{"formula": "NaLiNb2O6", "sg": "R3, No. 146", "xc": "PBE", "lattice constant a [Å]": 5.323, "lattice constant c [Å]": 15.10, "density [g/cm³]": 4.191, "mean distance to the nearest neighbour [Å]": 1.972}
{"formula": "half-Heusler HfNiSi", "case": "at 4 GPa", "xc": "PET-OMat-S+D3(BJ) (machine-learned potential)", "remark": "without LO-TO splitting", "top optical phonon [cm⁻¹]": 332}
{"formula": "TaMoTe4", "case": "two-dimensional structure, strained +3% along both in-plane axes", "xc": "PBEsol", "work function [eV]": 5.12}
{"formula": "Cd2Si2Sb3I3", "sg": "Cm", "xc": "LDA", "density of states within about 0.2 eV of the Fermi level [states/eV per atom]": 0.357}
{"formula": "KNiFeAs2", "sg": "I-4m2, No. 119", "xc": "PBE", "lattice constant a [Å]": 3.801, "lattice constant c [Å]": 13.85, "density [g/cm³]": 5.037, "mean distance to the nearest neighbour [Å]": 2.548}
{"formula": "wurtzite mercury(II) telluride", "case": "cell parameters taken from CdTe", "xc": "LDA", "mean distance to the nearest neighbour [Å]": 2.780, "mean distance from the Hg site to its 4 nearest neighbours [Å]": 2.782}
{"formula": "TiTa3Co8", "sg": "P3m1", "case": "+0.75% uniaxial strain along [0001]", "xc": "LDA", "lattice constant a [Å]": 4.633, "lattice constant c [Å]": 7.629, "density [g/cm³]": 12.44, "mean distance to the nearest neighbour [Å]": 2.441, "shortest distance from Co to its first shell of neighbours [Å]": 2.298, "longest distance from Co to its first shell of neighbours [Å]": 2.343}
{"formula": "germanium(II) selenide", "sg": "F-43m, No. 216", "xc": "PET-OMAD-S (machine-learned potential)", "energy relative to the R3m structure [meV/atom]": 325.4}
{"formula": "La2TiFeO6", "sg": "R-3, No. 148", "case": "biaxial ε∥ = +1%, (0001) plane", "xc": "SevenNet-l3i5 (machine-learned potential)", "energy relative to the unstrained cell [meV/atom]": 1.956, "mean in-plane stress, positive in tension [GPa]": 2.472}
{"formula": "LuCl3", "case": "sheet", "xc": "revPBE", "computed band gap [eV]": 5.56}
{"formula": "In4Se3S", "case": "two-dimensional structure, strained +1% along both in-plane axes", "xc": "PBE", "mean distance to the nearest neighbour [Å]": 2.644, "height between the outermost atoms [Å]": 5.384, "shortest distance from Se to its first shell of neighbours [Å]": 2.681, "longest distance from Se to its first shell of neighbours [Å]": 2.698}
{"formula": "Mo4S3Te5", "sg": "Cm, No. 8", "case": "[010] axis strained by -3.6%, remaining dimensions unchanged", "xc": "optB88-vdW", "computed smallest direct gap [eV]": 0.840}
{"formula": "NaLaNi4Si2", "sg": "P-6m2", "xc": "LDA", "remark": "doubtful: it includes the strain energy of another functional's geometry", "energy of formation [eV per atom]": -0.43}
{"formula": "B4 magnesium monoxide", "xc": "HSE06@PBE", "computed band gap [eV]": 5.07, "experiment": "MgO (Fm-3m): band gap 7.6 eV"}
{"formula": "GdYBi2", "sg": "R-3m, No. 166", "case": "cell parameters taken from GdYSb2", "xc": "PBEsol+U", "mean Fermi velocity [10⁵ m/s]": 7.257, "largest spin moment on one atom [μB]": 7.083}
{"formula": "Pb2CGe", "sg": "P3m1", "xc": "PET-OMat-S (machine-learned potential)", "lowest optical phonon at the zone centre (negative if imaginary) [cm⁻¹]": 38.94}